Computed values

DFT-r2SCAN gives a Ta atom occupying an In lattice site (Ta(In)) in fluorite-type In2Pt (12.5% Ta) an a-axis lattice constant of 6.377 Å, a ⟨d⟩ from the doped site to its 4 NNs of 2.615 Å and a relative change in volume per atom of -1.281 %. DFT-r2SCAN gives Hf5C4N (C2/m) a calculated bandgap of 0.00 eV. DFT-r2SCAN predicts that As4BeCdSn2 (C2, No. 5) has an a-axis lattice constant of 8.266 Å, a lattice parameter b of 11.78 Å, a c-axis lattice parameter of 5.845 Å, a volumetric mass density of 5.432 g/cm³, a mean distance to the closest neighbouring atom of 2.421 Å and a mean interatomic distance between tin and its 4 nearest neighbouring atoms of 2.630 Å. DFT-PBEsol gives a neutral Cr vacancy in CrAuF6 (R-3) (32-atom cell, from the pure elements) a formation enthalpy of 8.16 eV. r2SCAN+rVV10 predicts that a neutral Ge vacancy defect (Vac(Ge)) (site 1 of 4) in Ge7Y4 (P21, No. 4) (44-atom cell, Y-rich) (remark: doubtful: it includes the strain energy of another functional's geometry) has a formation enthalpy of -1.10 eV. DFT-HSE06 predicts that a Sn atom occupying an As lattice site (Sn(As)) in As4Ca5P4 (C2/m, No. 12) (1 in 8) (remark: doubtful) has a total spin magnetic moment of the cell of 1 Bohr magnetons. PET-OMat-S (machine-learned potential) gives MgAu2AgAl2 (P-3m1) a mean atomic volume of 17.2 A^3/atom. DFT-r2SCAN predicts that the (110) surface of CrCoB (Fmmm) (3.5 Å film) (remark: doubtful) has a mean distance to the closest neighbouring atom of 1.990 Å, a vertical distance between the film's topmost and bottommost nuclei of 2.960 Å and a minimum nearest-neighbour distance of 1.842 Å. DFT-HSE06 gives the neutral Li interstitial (Li(i)) in AuClRb2 (R-3m, No. 166) (28-atom cell) a calculated largest spacing between adjacent energy levels near the Fermi level of 3.087 eV and a calculated HOMO-LUMO gap of 0.000 eV. DFT-PBEsol gives a neutral S vacancy defect (Vac(S)) (site 2 of 2) in F3PS4Sn3 (R3, No. 146) (33-atom cell, from the pure elements) a formation enthalpy of 0.87 eV. SevenNet-l3i5 (machine-learned potential) predicts that N2Ta2TiZr5 (I4/mmm, No. 139) has a mean atomic volume of 18.2 A^3/atom. DFT (LDA) gives a (111) film of Rh3Ti (about 13 Å thick) a vacuum work function of 4.77 eV. PBEsol+DMFT predicts that a (10-10) slab of Ni3Sr2 (P-3m1, No. 164) (10.5 Å film) has a long-time d-shell moment in the paramagnet (maximum over sites) of 0.324 Bohr magnetons, a largest instantaneous d-shell magnetic moment of 0.996 Bohr magnetons and a quasiparticle mass renormalization of 1.776. SOGGA predicts that a (100) slab of Au2BaBiSb (P4/nmm, No. 129) (9.9 Å film) has a vacuum work function of 3.68 eV. optB86b-vdW gives a neutral Ni vacancy defect (Vac(Ni)) in Ca2NiSn2 (C2/m, No. 12) (30-atom cell, from the pure elements) (remark: doubtful: it includes the strain energy of another functional's geometry) a formation enthalpy of 1.02 eV. r2SCAN+D3(BJ) gives a neutral S vacancy defect (Vac(S)) (site 6 of 8) in HfS8SnTi2 (P3m1, No. 156) (36-atom cell) (remark: doubtful: the moment doesn't fit the electron count, so bands are partly filled on this k-mesh) a total spin magnetic moment of the cell of 1.728 Bohr magnetons and a maximum local spin moment of 0.564 Bohr magnetons. SG4 predicts that a (100) slab of LaNiRhSbSn (P4/nmm, No. 129) (4.4 Å film) has an average DOS within approximately ±0.2 eV of the Fermi level of 0.656 states/eV per atom. vdW-DF predicts that Ag5Pt (Pm, No. 6) has an average DOS within approximately ±0.4 eV of the Fermi level of 0.299 states/eV per atom. DFT-r2SCAN predicts that AlSb (F-43m) has a Hill-averaged Poisson ratio of 0.256, a polycrystalline longitudinal sound velocity of 4.862 km s⁻¹, a transverse sound velocity vt of the polycrystalline aggregate of 2.784 km s⁻¹ and a Debye temperature from elastic constants of 298.2 K. In the lab, it shows a Poisson's ratio of 0.33 (zincblende), a longitudinal speed of sound of 4.85 km/s (298 K), a transverse speed of sound of 2.84 km/s and a Debye temperature of 292 K. DFT (LDA) gives CrMn3Pt12 (Im-3m, No. 229) a magnetocrystalline anisotropy per atom (positive favours an easy axis over an easy plane) of 0.000 meV/atom, a K_MCA (> 0 for an easy axis) of 0.000 MJ/m³, a mL (most magnetic element) of 0.052 Bohr magnetons, a MnPt3–CrPt3 mixing energy (Pm-3m endmembers as reference) of 5.751 meV/atom, a Hill-averaged Poisson ratio of 0.328 and a polycrystalline longitudinal sound velocity of 4.710 km s⁻¹. DFT-HSE06 predicts that the (010) surface of Sc6Zn5Sn (Cmmm) (21.3 Å film) has a calculated bandgap of 0.00 eV. DFT (LDA) predicts that a (001) slab of ε-FeSi-type nickel monosilicide (11.2 Å film) (remark: doubtful: it includes the strain energy of another functional's geometry) has a specific surface energy of 1.14 J m-2. r2SCAN+D3(BJ) predicts that an As atom occupying a Se lattice site (As(Se)) (site 3 of 3) in a sheet of In4SSe3 (1 in 12) has a substitutional energy of 1.96 eV. DFT-HSE06 predicts that Al5In3Pt6Si (R3, No. 146) has a mean atomic volume of 17.1 A^3/atom.